{"compound": "Cu4LaSb3O4S2Se2", "space_group": "I4mm", "method": "DFT (PBEsol)", "energy relative to the composition-weighted average of Cu2Sb2O2SSe and Cu2La2O2SSe in their P4mm forms [meV atom⁻¹]": -22.30}